B3PW91 run on triclinic SrCa2In2As4 (space group P1, #1), Cm-type ordering finished: calculated energy band gap = 1.18 eV
DFT-PBEsol run on AgZnGaSe3 (space group Cm), +1.5% uniaxial strain along [010] (remark: doubtful: the gap is so narrow that the bands may be crossed or inverted) finished: calculated energy band gap = 0.04 eV
HISS run on 1T-silicon ditelluride, +1.5% uniaxial strain parallel to [11-20] finished: calculated energy band gap = 0.00 eV
DFT (LDA) run on cubic ZrIr7 (space group Fm-3m, #225) finished: calculated energy band gap = 0.00 eV
hybrid DFT (HSE06) run on CdZn2BiSb (space group P-3m1) finished: calculated energy band gap = 0.00 eV
hybrid DFT (HSE06) run on orthorhombic Ba2CdS3 (space group Pnma, #62) finished: calculated energy band gap = 3.12 eV
WC run on rhombohedral CdInAsTe (space group R3m, #160) finished: calculated energy band gap = 0.00 eV
MVS run on tetragonal SnCl2F (space group I4/mmm, #139), pressure: 4 GPa finished: calculated energy band gap = 1.29 eV
hybrid DFT (HSE06) run on monoclinic Al3GaBP5 (space group Cm, #8) finished: calculated energy band gap = 1.74 eV
DFT-PBEsol run on layered perovskite distrontium ruthenate (space group I4/mmm, #139), pressure: 5 GPa finished: calculated energy band gap = 0.00 eV
DFT (r2SCAN) run on trigonal Fe7Mn3 (space group P3m1, #156), under +6.75% shear between [0001] and [11-20] finished: calculated energy band gap = 0.00 eV
HSEsol run on cubic Pb3ZnS4 (space group P-43m, #215) finished: calculated energy band gap = 0.66 eV
hybrid DFT (HSE06) run on tetragonal Zr4TaC4 (space group I4/m, #87) finished: calculated energy band gap = 0.00 eV
vdW-DF2 run on ZrAl3-type Pd3In, biaxial ε_∥ = +0.5%, (001) plane finished: calculated energy band gap = 0.00 eV
vdW-DF3-opt2 run on triclinic C7H11NO5 (space group P-1, #2), -1% uniaxial strain parallel to [010] finished: calculated energy band gap = 2.71 eV
hybrid DFT (HSE06) run on tetragonal In3GaAs3P (space group P4/mmm, #123), biaxial ε_∥ = -1.2%, (001) plane finished: calculated energy band gap = 0.00 eV